We ran r2SCAN+U on BaCoTeO5 [C2/c] and found that its mean atomic spin moment of cobalt including its induced spin density is 3 μB.

When monoclinic NaFe2Mo2O8(OH)·H2O [Cm, monoclinic] is calculated with r2SCAN+U, the mean atomic spin moment of iron including its induced spin density is 4 μB.

When cubic IrMgSr2O6 [Fm-3m, cubic] is calculated with r2SCAN meta-GGA, the mean atomic spin moment of iridium including its induced spin density is 2.74 μB.

We ran r2SCAN meta-GGA on rhombohedral CoNiAc2O6 [R-3, rhombohedral] and found that its mean atomic spin moment of nickel including its induced spin density is 1.59 μB and its mean atomic spin moment of cobalt including its induced spin density is 1.4 μB.

We ran r2SCAN meta-GGA on Ag3CrF7 [Cmmm] and found that its mean atomic spin moment of chromium including its induced spin density is 2 μB.

We ran r2SCAN+rVV10 on orthorhombic C7H4FeN2O6 [Pna2_1, orthorhombic] and found that its mean atomic spin moment of iron including its induced spin density is 4 μB.

We ran r2SCAN meta-GGA on monoclinic Ag2BaF6 [C2/c, monoclinic] and found that its mean atomic spin moment of silver including its induced spin density is 1 μB.

When Ruddlesden-Popper MnCa2O4 [I4_1/acd, tetragonal] is calculated with r2SCAN meta-GGA, the mean atomic spin moment of manganese including its induced spin density is 2.94 μB.

When orthorhombic MnCa3N3 [Cmcm, orthorhombic] is calculated with r2SCAN meta-GGA, the mean atomic spin moment of manganese including its induced spin density is 1.95 μB.

We ran r2SCAN meta-GGA on tetragonal VSeI [I-4m2, tetragonal] and found that its mean atomic spin moment of vanadium including its induced spin density is 1.99 μB.

When tetragonal Ga2NbZr2 [P4/mbm, tetragonal] is calculated with r2SCAN meta-GGA (remark: With all its spins parallel, the crystal lies 14 meV per spin above this order in r2SCAN, which is far less than in the model. So its spins don't follow the model, and none of these values can be relied on), the mean atomic spin moment of niobium including its induced spin density is 1.09 μB.

We ran r2SCAN meta-GGA on Co3Se8 [R-3] and found that its mean atomic spin moment of cobalt including its induced spin density is 0.33 μB.

When Sr3Fe3SbSi2O14 [P321] is calculated with r2SCAN+U, the mean atomic spin moment of iron including its induced spin density is 5 μB.

When monoclinic TcMnO4Cl [C2/m, monoclinic] is calculated with r2SCAN+U, the mean atomic spin moment of manganese including its induced spin density is 5 μB.

When cubic InZrRh2 [Fm-3m, cubic] is calculated with r2SCAN meta-GGA, the mean atomic spin moment of rhodium including its induced spin density is 0.22 μB.

We ran r2SCAN meta-GGA on tetragonal AlSc2Y [P4/mmm, tetragonal] and found that its mean atomic spin moment of scandium including its induced spin density is 0.74 μB.

We ran r2SCAN+U on rhombohedral Sn3MnK2O8 [R3m, rhombohedral] and found that its mean atomic spin moment of manganese including its induced spin density is 5 μB.

When Y2Ru3Ge [R-3m] is calculated with r2SCAN meta-GGA, the mean atomic spin moment of ruthenium including its induced spin density is 0.68 μB.

We ran r2SCAN meta-GGA on monoclinic Co2Ba2P2N [C2/m, monoclinic] (remark: With all its spins parallel, the crystal lies 37 meV per spin above this order in r2SCAN, which is far less than in the model. So its spins don't follow the model, and none of these values can be relied on) and found that its mean atomic spin moment of cobalt including its induced spin density is 1.19 μB.

When tetragonal RhK2Cl2F4 [I4/mmm, tetragonal] is calculated with r2SCAN meta-GGA, the mean atomic spin moment of rhodium including its induced spin density is 1 μB.

We ran r2SCAN+rVV10 on orthorhombic MgGdRbTe3 [Cmcm, orthorhombic] and found that its mean atomic spin moment of gadolinium including its induced spin density is 7 μB.

We ran r2SCAN meta-GGA on triclinic AgCaF6 [P-1, triclinic] and found that its mean atomic spin moment of silver including its induced spin density is 1 μB.

We ran r2SCAN+rVV10 on monoclinic FeSbO2At [P2_1/m, monoclinic] and found that its mean atomic spin moment of iron including its induced spin density is 4 μB.

We ran r2SCAN+U on trigonal CrHgKF6 [P-31c, trigonal] and found that its mean atomic spin moment of chromium including its induced spin density is 3 μB.